Calculated properties

When the reaction SiH3CH3(g) → SiH2CH3* + H* (dissociative adsorption) at neighbouring atoms of two dimers in one row (bare Si and bare Si) on otherwise H-saturated Si(001)(2×1) (surface supercell of 2.36 nm²) is calculated with transition-state theory on rev-vdW-DF2//r²SCAN+rVV10 (remark: r2SCAN+rVV10 missed its lab check on barriers), the log10 of the rate of crossing the barrier in s⁻¹ (from the gas at 1 Torr, per free site, 400 °C) is 4.6, the log10 of the rate of crossing the barrier in s⁻¹ (from the gas at 1 Torr, per free site, 600 °C) is 4.1, the log10 of the rate of crossing the barrier in s⁻¹ (from the gas at 1 Torr, per free site, 800 °C) is 3.8, the log10 of the rate of crossing the barrier in s⁻¹ (from the gas at 1 Torr, per free site, 1000 °C) is 3.7, the log10 of the rate constant of crossing the barrier in s⁻¹ (from the adsorbed state, 400 °C) is 11.8 and the log10 of the rate constant of crossing the barrier in s⁻¹ (from the adsorbed state, 600 °C) is 11.9.